Crystal	System	Method	Remark	Height of the mobile cation above the layer's middle [Å]
CuInP2S6 (monolayer, structure type CuInP2S6)	with +1% strain applied biaxially, initialized polar and then relaxed, upward dipole	r2SCAN+rVV10	this method missed its lab check	1.358